Calculated properties

W adatom on Mo(211) by transition-state theory on PBEsol with r²SCAN+rVV10's prefactor (remark: the same calculation in r2SCAN+rVV10 missed its lab check on barriers; the adatom is metastable, as it's lower once it enters or rearranges the surface) -> surface-diffusion hop rate per path, second-lowest-barrier direction, 25 °C 6.3e-35 s⁻¹, surface-diffusion hop rate per path, second-lowest-barrier direction, 100 °C 1.3e-25 s⁻¹, surface-diffusion hop rate per path, second-lowest-barrier direction, 250 °C 5.7e-15 s⁻¹, surface-diffusion hop rate per path, second-lowest-barrier direction, 400 °C 4.4e-09 s⁻¹